| formula | space group | case | method | result | expt. |
|---|---|---|---|---|---|
| GaGe$_{2}$As | R3m, rhombohedral | - | r2SCAN+rVV10 | density 5.32 g/cm³; energy above competing phases 25 meV/atom; cohesive energy 3.75 eV/atom | - |
| Tc$_{2}$NbHf$_{4}$ScO | P4/mmm, tetragonal | - | r2SCAN | density 11.33 g/cm³; energy above competing phases 72 meV/atom; cohesive energy 6.60 eV/atom; states at Fermi level 0.75 per eV per atom | - |
| Sc3Pd7Au2 | P4/mmm | - | r2SCAN+rVV10 | density 11.14 g/cm³; energy above competing phases -4 meV/atom; cohesive energy 5.18 eV/atom; states at Fermi level 0.16 per eV per atom | - |
| AlLiSe₂ | P4̄m2, tetragonal | - | r2SCAN+rVV10 | density 3.53 g/cm³; energy above competing phases 21 meV/atom; cohesive energy 3.92 eV/atom | - |
| LiLa$_{2}$O$_{6}$As | P$\bar{1}$, triclinic | - | r2SCAN | density 5.42 g/cm³; energy above competing phases 0 meV/atom; cohesive energy 5.79 eV/atom | - |
| LaAlTeO6 | P-6c2 | - | r2SCAN | density 5.56 g/cm³; energy above competing phases -30 meV/atom; cohesive energy 5.57 eV/atom | - |
| CdMg$_{2}$As$_{2}$ | I4$_{1}$/acd, tetragonal | - | r2SCAN | density 4.24 g/cm³; energy above competing phases 16 meV/atom; cohesive energy 2.62 eV/atom | - |
| C$_{19}$H$_{52}$Br | Pmm2, orthorhombic | - | r2SCAN+rVV10 | density 0.87 g/cm³; energy above competing phases 50 meV/atom; cohesive energy 3.92 eV/atom; states at Fermi level 0.03 per eV per atom | - |
| Sr5Ge2N6 | C2/m | - | r2SCAN | density 4.83 g/cm³; energy above competing phases 32 meV/atom; cohesive energy 4.27 eV/atom | - |
| CuNi$_{3}$Co$_{4}$ | P$\bar{6}$m2, hexagonal | - | r2SCAN | density 9.18 g/cm³; energy above competing phases 74 meV/atom; cohesive energy 4.54 eV/atom; states at Fermi level 0.80 per eV per atom | - |
| VNb$_{3}$O$_{5}$ | P$\bar{1}$, triclinic | - | r2SCAN+U | density 6.16 g/cm³; energy above competing phases 154 meV/atom; states at Fermi level 0.08 per eV per atom | - |
| Zr$_{4}$MgN$_{6}$ | C2/m, monoclinic | - | r2SCAN | density 5.59 g/cm³; energy above competing phases 66 meV/atom; cohesive energy 6.51 eV/atom | - |
| C40 VSi$_{2}$ | - | - | r2SCAN | density 4.75 g/cm³; energy above competing phases -115 meV/atom; cohesive energy 5.13 eV/atom; states at Fermi level 0.52 per eV per atom | density = 4.71 g/cm³ (CrSi2 type, X-ray) |
| Ga$_{3}$InN$_{4}$ | P6$_{3}$mc, hexagonal | - | r2SCAN | density 6.40 g/cm³; energy above competing phases 29 meV/atom; cohesive energy 4.24 eV/atom | - |
| Ti$_{2}$Al$_{2}$BiY$_{2}$KO$_{12}$ | P1, triclinic | - | MS2 | density 5.81 g/cm³ | - |
| MgCd | Pm-3m | - | r2SCAN | density 5.42 g/cm³; energy above competing phases 18 meV/atom; cohesive energy 1.48 eV/atom; states at Fermi level 0.31 per eV per atom | - |
| IrScSeS$_{2}$ | Pnma, orthorhombic | - | r2SCAN | density 7.12 g/cm³; energy above competing phases 145 meV/atom; cohesive energy 5.08 eV/atom | - |
| ScZn$_{4}$KO$_{6}$ | R$\bar{3}$m, rhombohedral | - | r2SCAN | density 4.92 g/cm³; energy above competing phases 6 meV/atom; cohesive energy 4.41 eV/atom | - |
| AlLaLi$_{2}$S$_{4}$ | I$\bar{4}$2m, tetragonal | - | r2SCAN | density 3.20 g/cm³; energy above competing phases 26 meV/atom; cohesive energy 4.60 eV/atom | - |
| TiPtPb | F-43m | - | r2SCAN | density 12.00 g/cm³; cohesive energy 5.02 eV/atom | - |
| ReSi$_{2}$ | P6$_{2}$22, hexagonal | non-spin-polarized | r2SCAN | density 10.25 g/cm³; cohesive energy 5.68 eV/atom; states at Fermi level 0.292 per eV per atom | ReSi2 (tetragonal, I4/mmm): density = 10.84 g/cm³ |
| Pt$_{2}$Sc$_{2}$GeTe | I$\bar{4}$2d, tetragonal | - | r2SCAN | density 9.16 g/cm³; energy above competing phases 39 meV/atom; cohesive energy 5.45 eV/atom | - |
| ReYCs$_{2}$N$_{4}$ | Pmn2$_{1}$, orthorhombic | - | r2SCAN | density 5.44 g/cm³; energy above competing phases 25 meV/atom; cohesive energy 4.85 eV/atom | - |
| TiHgS$_{2}$ | P6$_{3}$/mmc, hexagonal | - | r2SCAN | density 5.62 g/cm³; energy above competing phases 34 meV/atom; cohesive energy 3.87 eV/atom; states at Fermi level 0.30 per eV per atom | - |